crystal & space group & case & functional & remark & E$_a$ for diffusion at constant c$_v$ [eV] \\
\hline
AlSc & Pm$\bar{3}$m, No. 221 & vacancy-assisted Be migration, Sc-site substitutional–vacancy pair, vacancy also on the Sc site & PBEsol on r2SCAN geometries & the same calculation in r2SCAN missed its lab check; the whole cell distorts, so it may depend on the cell's size; may not be converged with the cell's size; an upper bound & 1.44 \\
TiRu & Pm$\bar{3}$m, No. 221 & vacancy-assisted Ge migration, Ru-site substitutional–vacancy pair, vacancy also on the Ru site & RPBE on r2SCAN geometries & the same calculation in r2SCAN missed its lab check; an upper bound & 3.75 \\
molybdenum mononitride & Pnma, No. 62 & vacancy-assisted Pd migration, Mo-site substitution plus Mo vacancy, b < c < a cell convention & RPBE on r2SCAN geometries & the same calculation in r2SCAN missed its lab check; the perfect host can distort, which makes this less sure; a structure wasn't relaxed in its final electronic state & 2.24 \\
V2N & P-31m & Ir migration by the vacancy mechanism, on V's site, paired with a vacancy of V & r2SCAN & this method missed its lab check & 2.09 \\
niobium trialuminide & I4/mmm, No. 139 & vacancy-assisted Rh migration, Al-site substitutional–vacancy pair, vacancy also on the Al site & PBEsol on r2SCAN geometries & the same calculation in r2SCAN missed its lab check & 1.97 \\
RuSi & Pm-3m & Fe migration by the vacancy mechanism, on Ru's site, paired with a vacancy of Ru & r2SCAN & this method missed its lab check; an upper bound & 3.88 \\
niobium(IV) carbide & Fm$\bar{3}$m, No. 225 & vacancy-assisted Cd migration, Nb-site substitutional–vacancy pair, vacancy also on the Nb site & PBEsol on r2SCAN geometries & the same calculation in r2SCAN missed its lab check; the ideal crystal is unstable in this method; an upper bound & 3.32 \\
tantalum monocarbide & Fm$\bar{3}$m, No. 225 & vacancy-assisted Ca migration, Ta-site substitutional–vacancy pair, vacancy also on the Ta site & r2SCAN & this method missed its lab check; a saddle isn't fully relaxed & 5.54 \\
tantalum mononitride & P$\bar{6}$2m, No. 189 & vacancy-assisted Ca migration, Ta-site substitutional–vacancy pair, vacancy also on the Ta site & PBEsol on r2SCAN geometries & the same calculation in r2SCAN missed its lab check; may not be converged with the cell's size & 4.31 \\
niobium disilicide & P6$_2$22, No. 180 & vacancy-assisted Ga migration, Si-site substitutional–vacancy pair, vacancy also on the Si site & optB86b-vdW on r2SCAN geometries & the same calculation in r2SCAN missed its lab check & 0.70 \\
trinickel silicide & Pm$\bar{3}$m, No. 221 & vacancy-assisted Zr migration, Ni-site substitutional–vacancy pair, vacancy also on the Ni site & RPBE on r2SCAN geometries & the same calculation in r2SCAN missed its lab check & 0.49 \\